Calculated properties

crystal; space group; observed; theory; result
N2H8S4; C2; -; r2SCAN+rVV10; cell volume per atom 13.0 Å^3/atom
SnPd; P63/mmc; -; r2SCAN meta-GGA; ΔE_f -0.49 eV atom⁻¹
CuMg4Ni2O8; P-1; -; r2SCAN+U; "volumetric mass density 4.65 g/cm3; formation energy with respect to competing phases 37 meV atom⁻¹"
Ba(OH)2·H2O; Pm; Ba(OH)2(H2O) (phase not stated): density 3.743 g/cm³ (powder, relative density); r2SCAN+rVV10; "volumetric mass density 3.83 g/cm3; formation energy with respect to competing phases 23 meV atom⁻¹; cohesive energy 4.15 eV atom⁻¹"
GaFe3S6; P1; -; r2SCAN+rVV10; ΔE_f -0.52 eV atom⁻¹
FeMoO4·H2O; C2/c; -; r2SCAN+U; magnetic moment per atom 0.00 μB/atom
CsCl-type RhZr; -; -; DFT (PBE); bulk modulus B_0 166 GPa
Mn2CoGe2; Amm2; -; r2SCAN meta-GGA; "volumetric mass density 7.24 g/cm3; cohesive energy 3.94 eV atom⁻¹; density of states at the Fermi level 0.458 per eV per atom"